Computed values

When Mo on the W site at the (114)[1-10] symmetric tilt grain boundary in C11b WSi2 (solute on the most highly compressed W site, 0.82 nm² of boundary per solute atom) is calculated with DFT (r2SCAN) (remark: not checked against measurements), the E_seg relative to a substitutional site in bulk WSi2 (negative if bound) is -0.01 eV.